DFT results

Calculations on TaWNb2Si4As4 (I4mm) with PET-OMat-S (machine-learned potential) yield a formation energy per atom of -0.44 eV atom⁻¹.

With HSE06, we obtain for RuNbLiGe (F-43m) a formation energy per atom of -0.60 eV atom⁻¹.

With PBEsol, we obtain for NdPt2Si2 (I4/mmm) a formation energy per atom of -1.04 eV atom⁻¹.

With RPA@r2SCAN, we obtain for RhCaO (P42/mmc) a formation energy per atom of -1.29 eV atom⁻¹.

Calculations on RuTi7 (I4/mmm) with PBEsol yield a formation energy per atom of -0.13 eV atom⁻¹.

Calculations on La2Li3AlGe4 (P-4m2) with SCAN (remark: doubtful: it includes the strain energy of another functional's geometry) yield a formation energy per atom of -0.69 eV atom⁻¹.

Calculations on MoMg6 (Fm-3m) with MS-PBEl yield a formation energy per atom of 0.30 eV atom⁻¹.

Calculations on NiCr3 (Cmmm) with PBEsol yield a formation energy per atom of 0.05 eV atom⁻¹.

Calculations on ZnCd2MgTe4 (Pmm2) with vdW-DF3-opt2 yield a formation energy per atom of -0.50 eV atom⁻¹.

With MS2, we obtain for NbKSe2 (P63/mmc) (remark: doubtful: it includes the strain energy of another functional's geometry) a formation energy per atom of -1.08 eV atom⁻¹.

Calculations on Ti8Ir3Ag (P4/mmm) with LDA yield a formation energy per atom of -0.57 eV atom⁻¹.

With PET-OMat-S (machine-learned potential), we obtain for Sc2FeSi2 (P4/mbm) a formation energy per atom of -0.69 eV atom⁻¹.

Calculations on Zr6IrBiSb (P-62m) with PET-OMat-S (machine-learned potential) yield a formation energy per atom of -0.57 eV atom⁻¹.

With PBEsol, we obtain for W2TiTa (P42/mmc) a formation energy per atom of 0.00 eV atom⁻¹.

Calculations on Ir4Cd3Si (I4/mmm) with PET-MAD-S 1.6 (machine-learned potential) yield a formation energy per atom of 0.07 eV atom⁻¹.

With r2SCAN, we obtain for Ir2RhTe8 (P-1) a formation energy per atom of -0.34 eV atom⁻¹.

Calculations on PbRu2La2Si (P4mm) with HSE06 yield a formation energy per atom of -0.64 eV atom⁻¹.

Calculations on SnCoFe2 (F-43m) with r2SCAN yield a formation energy per atom of 0.06 eV atom⁻¹.

With r2SCAN, we obtain for Cd2Ge2PAs3 (C2) a formation energy per atom of -0.15 eV atom⁻¹.

Calculations on Sn5Ga2Ti4Ge (Cm) with HSE06 (remark: doubtful: it includes the strain energy of another functional's geometry) yield a formation energy per atom of -0.25 eV atom⁻¹.

With PET-MAD-S 1.6 (machine-learned potential), we obtain for Ga3InB3As7 (R3m) a formation energy per atom of -0.05 eV atom⁻¹.

Calculations on stillwellite-type BaBPO5 with PBEsol yield a formation energy per atom of -2.74 eV atom⁻¹.

Measurements on Zn3N2 (cubic D5_3 type, Ia-3) find a formation enthalpy of -22.2 kJ/mol (298 K). Calculations on Zn3N2 (I4/mmm) with r2SCAN (remark: doubtful: it includes the strain energy of another functional's geometry) yield a formation energy per atom of 0.19 eV atom⁻¹.

With r2SCAN, we obtain for AlInZrV (P4mm) a formation energy per atom of -0.20 eV atom⁻¹.